Computed values

compound & space group & system & method & remark & result \\
\hline
O2 Ti5 & C2/c, monoclinic & (001) facet, 8.0 Å film & r2SCAN+rVV10 & - & work function φ 3.13 eV \\
Ge2 Sc2 Se5 & Cm, monoclinic & - & HSE06 & - & calculated electronic band gap 1.44 eV \\
As6 Ga3 In4 Sb1 & R3m, rhombohedral & neutral V(Ga) center (next to 3 As and 1 Sb), 42-atom cell, from the pure elements & LDA & doubtful: it includes the strain energy of another functional's geometry & formation enthalpy 3.08 eV \\
La3CoGa3Ge2 & P-62m & (10-10) surface, 6.2 Å film & PBEsol+DMFT & - & highest long-lived on-site d-electron moment in the paramagnetic (PM) phase 0.323 μ_B; largest instantaneous d-shell moment m_inst 1.477 μ_B; quasiparticle mass renormalization 1.204 \\
Ni1 Pd5 & P4/mmm, tetragonal & (101) facet, 7.9 Å film & WC & - & work function φ 4.79 eV \\
MgZr2Mo & P4/mmm & - & vdW-DF2 & - & average DOS within approximately ±0.4 eV of the Fermi level 0.958 states/eV per atom \\
Heusler HfPd2Al & Fm-3m & (110) surface, 9.0 Å film & MGGAC & - & work function φ 4.20 eV \\
Al1 Pt5 & P4/mmm, tetragonal & (101) facet, 10.8 Å film & LDA+SOC & doubtful: it includes the strain energy of another functional's geometry & surface energy 2.07 J/m2 \\